Computed values

formula & space group & method & result \\
\hline
ordered FeSe₀.₅S₀.₅ & P4mm & r2SCAN+rVV10 & elastic constant C11 80.6 GPa; elastic constant C12 36.1 GPa; elastic constant C13 14.9 GPa; elastic constant C33 28.9 GPa; elastic constant C44 13.6 GPa; elastic constant C66 49.9 GPa \\
silver tellurate & C2/m & r2SCAN meta-GGA & elastic constant C11 164 GPa; elastic constant C12 60.2 GPa; elastic constant C13 115 GPa; elastic constant C22 231 GPa; elastic constant C23 61.4 GPa; elastic constant C33 172 GPa \\
Y₇Ir₂S₂ & Imm2 & r2SCAN meta-GGA & elastic constant C11 134 GPa; elastic constant C12 59.8 GPa; elastic constant C13 60.1 GPa; elastic constant C22 130 GPa; elastic constant C23 42.4 GPa; elastic constant C33 92.6 GPa \\
CoNi₂Ir & P2/m & r2SCAN meta-GGA & elastic constant C46 -39.5 GPa \\
C₉H₇AgN₂ & P2₁ & r2SCAN+rVV10 & elastic constant C46 0.2 GPa \\
WMo3S8 & P-6m2 & r2SCAN+rVV10 & elastic constant C11 238 GPa; elastic constant C12 60.7 GPa; elastic constant C13 10.3 GPa; elastic constant C33 48.9 GPa; elastic constant C44 15.5 GPa \\
C₂₂H₁₂MnO₈ & P-1 & r2SCAN+rVV10 & elastic constant C24 -37.3 GPa; elastic constant C25 23.4 GPa; elastic constant C26 -18.7 GPa; elastic constant C34 -22.8 GPa; elastic constant C35 36.6 GPa; elastic constant C36 -20.6 GPa \\
TiNb14Al & P4/mmm & r2SCAN meta-GGA & elastic constant C11 232 GPa; elastic constant C12 134 GPa; elastic constant C13 132 GPa; elastic constant C33 233 GPa; elastic constant C44 18.7 GPa; elastic constant C66 35.6 GPa \\
chalcopyrite CdSnP2 & I-42d & r2SCAN+rVV10 & elastic constant C11 94.3 GPa; elastic constant C12 53.6 GPa; elastic constant C13 54.9 GPa; elastic constant C33 92.1 GPa; elastic constant C44 42.9 GPa; elastic constant C66 41.8 GPa \\
LaNiIn₄ & Cmcm & r2SCAN meta-GGA & elastic constant C11 120 GPa; elastic constant C12 40.4 GPa; elastic constant C13 61.1 GPa; elastic constant C22 120 GPa; elastic constant C23 47.1 GPa; elastic constant C33 107 GPa \\
sodium ferrate(IV) & P-1 & r2SCAN+U & elastic constant C45 -6.4 GPa; elastic constant C46 -3.9 GPa; elastic constant C56 -0.8 GPa \\
BaYSe₂ & R-3m & r2SCAN+rVV10 & elastic constant C11 102 GPa; elastic constant C12 28.6 GPa; elastic constant C13 47.5 GPa; elastic constant C33 98.8 GPa; elastic constant C44 53.4 GPa; elastic constant C14 21.0 GPa \\